First-principles data

| crystal | symmetry | case | theory | remark | result |
|---|---|---|---|---|---|
| reaction Hf(CH3O)(MeCp)2(NH)* + H* → Hf(MeCp)2(NH)* + CH3OH* on Hf/N-terminated HfN(100) | - | - | RPBE//rev-vdW-DF2 | this method puts whole depositions too far uphill; an adsorbate's ring lies on the surface, and has nearly left its metal | reaction energy (each species adsorbed separately) 1.16 eV |
| coherent, periodic (110) multilayer of perovskite-phase BaTiO3 and BaZrO3 | - | alternating layers 1 and 1 cation planes thick, mechanically free | PBEsol | not checked against measurements | energy relative to 0.5 perovskite BaTiO3 + 0.5 perovskite BaZrO3 5.7 meV per formula unit |
| indium zinc oxide (amorphous, 1 In per 2 Zn) | - | O atom (bonded to 4 Zn; 2.82 Å from the defect) (the higher in coupling of 2 such) at interstitial H (charge -1; as H on metal; nearest metals Zn at 1.8 Å, In at 2.0 Å, Zn at 2.8 Å, Zn at 3.0 Å and In at 3.0 Å) | HSE06 on r2SCAN geometries | such values missed their lab check; a learned potential made the glass; usually not the lowest form at this charge | quadrupole coupling C_Q of ¹⁷O 2.19 MHz |
| indium zinc oxide (amorphous, 5 In per 1 Zn) | - | In atom (bonded to 6 O; 2.62 Å from the defect) at interstitial H (charge +1; as a hydroxyl; nearest metals In at 2.6 Å, In at 2.6 Å, In at 2.6 Å, In at 2.8 Å and Zn at 2.8 Å) | r²SCAN | such values missed their lab check, which had only other elements; a learned potential made the glass; includes a lasting rearrangement of the glass | quadrupole coupling C_Q of ¹¹⁵In -181 MHz; field-gradient asymmetry η 0.80 |
| P at the Σ11 (113)[1-10] symmetric tilt grain boundary in bcc Mo | - | substituting for Mo, 3.04 solute atoms per nm² | r²SCAN | - | shortest P-Mo distance 2.42 Å; Bader charge of the P solute -1.16 e; expansion normal to the boundary, relative to the clean one -0.23 Å |
| gallium zinc oxide (amorphous, 2 Ga per 1 Zn) | - | O atom (of a hydroxyl; neighbours Ga at 1.91 Å (which has 3 O), Zn at 1.98 Å (4 O); H at 0.966 Å; 0.97 Å from the defect) at interstitial H (charge -1; as a hydroxyl; nearest metals Zn at 2.3 Å, Ga at 2.5 Å, Ga at 3.1 Å, Zn at 3.4 Å and Ga at 3.4 Å) | HSE06 ΔSCF on r2SCAN geometries | a learned potential made the glass; metals trap two of the electrons; without the cell's charged background, about 0.2 eV higher per unit of positive charge | core-level O 1s binding-energy shift (relative to its element's mean in the defect-free film) 0.30 eV |
| P21/c-Hf0.5Zr0.5O2 | - | epitaxial constraint: polar phase (011), biaxial strain +3%, orientation of lowest energy for this phase, 1 SQS, Hf16Zr16O64 | r2SCAN+rVV10 | not checked against measurements | energy relative to the polar Pca21 film -20.0 meV per formula unit |
| MoS2 (molybdenum disulfide) | P63/mmc, #194 | 2H phase, sheared along [1-100] on (0001), remaining stresses zero | optB88-vdW | the same calculation in r2SCAN+rVV10 missed its lab check | ideal shear strength (first peak of the true stress) 0.48 GPa |